Calculated properties

| formula | symmetry | theory | result |
|---|---|---|---|
| Cs2RbSn2I7 | I4/mmm | r2SCAN+rVV10 | 5p orbital population per Sn atom (occupied states) 1.8; 5p orbital population per I atom (occupied states) 5.4; I 5p-band center vs. VBM (occupied states) -2.73 eV |
| tetragonal CaMg6MnO8 | P4/mmm, #123 | r2SCAN+U | 3d orbital population per Mn atom (occupied states) 5.2; Mn 3d-band center vs. VBM (occupied states) -2.51 eV; 2p orbital population per O atom (occupied states) 5.5; O 2p-band center vs. VBM (occupied states) -3.45 eV |